| compound | case | method | remark | result |
|---|---|---|---|---|
| Y + Te system (two neutral atoms in free space) | lowest-energy state found, zero impact parameter, as a function of c.m. collision energy | scalar-relativistic LDA | not checked against measurements | apsis of the collision at 1000 eV 0.700 Å; apsis of the collision at 3000 eV 0.4947 Å |
| an isolated pair of neutral Co and Tl atoms | lowest electronic state found, head-on collision, by centre-of-mass energy | scalar-relativistic MP2 | not checked against measurements | apsis of the collision at 300 eV 0.892 Å |
| Cu + Ge system (two neutral atoms in free space) | lowest-energy state found, zero impact parameter, as a function of c.m. collision energy | scalar-relativistic MP2 | not checked against measurements | apsis of the collision at 1 eV 1.687 Å; apsis of the collision at 3 eV 1.603 Å; apsis of the collision at 10 eV 1.436 Å; apsis of the collision at 30 eV 1.229 Å; apsis of the collision at 100 eV 0.994 Å; apsis of the collision at 300 eV 0.786 Å |
| Ir + Pt system (two neutral atoms in free space) | lowest-energy state found, zero impact parameter, as a function of c.m. collision energy | scalar-relativistic r²SCAN | not checked against measurements | apsis of the collision at 1000 eV 0.779 Å; apsis of the collision at 3000 eV 0.589 Å |